| Formula | Symmetry | System | Method | Remark | Quadrupole coupling eQVzz/h of ⁷⁵As [MHz] |
|---|---|---|---|---|---|
| zinc-blende gallium monoarsenide | F-43m | Sn–vacancy defect pair (Sn_Ga–V_Ga), charge 0, spin 1, about Cs symmetry, nucleus: As with 3 Ga at 2.44 to 2.46 Å, with the most spin | r²SCAN on HSE06 geometries | probably depends on the cell's size; rough, as it's sensitive to the k-mesh | 41.9 |